First-principles data

r2SCAN+rVV10//rev-vdW-DF2 predicts that CH3CNCH3 surface species on a RuAl(100) slab with aluminum termination (remark: the same calculation in rev-vdW-DF2 missed its lab check) has a formation energy relative to CH4(g), NH3(g) and H2(g) of 2.73 eV.

HSE06 (relaxed in HSE06) gives one added water molecule (whole or as two hydroxyls) in amorphous Ga-Zn oxide (Ga:Zn = 2:1) (at a site beside a void where it rests at charge 0 as two hydroxyls, with O bonded to Zn at 1.98 Å, Zn at 2.31 Å, and O bonded to Ga at 1.91 Å, Zn at 1.98 Å, Fermi level at the conduction band minimum, against water vapour) (remark: a learned potential made the glass; not checked against measurements, and a related check on crystals missed; without dispersion; one site in one model; includes a lasting rearrangement of the glass) an E_f (q = 0) of -0.34 eV.

HSE06 on r2SCAN geometries predicts that the (111) intrinsic stacking fault in Ge in Fd-3m (free-electron density of 2×10²⁰ /cm³) (remark: not checked against measurements) has a planar fault energy of 67.5 mJ/m².

r²SCAN predicts that a pair made of a C self-interstitial and an interstitial H atom in 4H-SiC (4H polytype, charge 0, Cs symmetry, local vibrational mode: the 7th highest of 7, in a phonon gap) (remark: its lab check passed, but had no case like this) has a change in harmonic wavenumber upon deuteration at the defect's H site of -8.3 cm⁻¹, a harmonic H/D frequency ratio with the defect's H replaced by D of 1.012 and a change in harmonic wavenumber when the defect's carbon-12 atom is replaced by carbon-13 of -8.4 cm⁻¹.